DFT results

Q: What does r²SCAN give for Y₃Pt₄Al₂ (C2/m)?
A: The resistivity times mean free path along worst axis is 27.8 ×10⁻¹⁶ Ω m².

Task: estimate the r²SCAN result for La2Ge (P-62m).
Answer: energy of formation -0.74 eV/atom

Q: What does r²SCAN give for Ru₃PdAl₄ (Pmmm)?
A: The permittivity at 633 nm (ε1) is 3.1 and the permittivity at 633 nm (ε2) is 12.

Q: What does r²SCAN+U give for Bi2MnF8 (C2/m)?
A: The electron density of states mass is 0.87 m_e, the effective density of conduction states at 300 K is 2e+19 per cm³, the distance to the next conduction band of its spin is 0.93 eV, the hole mass is 9.2 m_e, the hole density of states mass is 9.9 m_e and the effective density of valence states at 300 K is 7.9e+20 per cm³.

Q: What does r²SCAN+U give for MnNpTiO₆ (P-31c)?
A: The nearest neighbours (Ti–O) is 1.97 Å, the nearest neighbours (Np–O) is 2.06 Å and the nearest neighbours (Mn–O) is 2.23 Å.

Task: estimate the r²SCAN result for Nd₂Re₃Si₅ (P4/mnc).
Answer: bulk modulus 164 GPa

Q: What does HSE06 give for Na₃MnF₇ (Cm)?
A: The calculated band gap is 3.43 eV.

Q: What does r²SCAN+U give for Li₂CaMoF₈ (I-4)?
A: The energy above hull is 31 meV/atom and the density is 3.77 g/cm³.

Q: What does r²SCAN give for ScPd₂Ga₂Sn (P-3m1)?
A: The states at the Fermi level is 0.45 per eV per atom.

Task: estimate the r²SCAN result for HfAg₄ (I4/m).
Answer: states at the Fermi level per eV per atom of its element (Hf 5d) 0.59 and states at the Fermi level per eV per atom of its element (Ag 4d) 0.033

Task: estimate the HSE06 result for CrTiTaO₆ (P4₂nm).
Answer: calculated band gap 3.57 eV

Q: What does r²SCAN+rVV10 give for La6GeSe2S3 (C2/m)?
A: The mean Bader charge (La) is 1.58 e, the mean Bader charge (Ge) is -1.89 e, the mean Bader charge (Se) is -1.46 e and the mean Bader charge (S) is -1.55 e.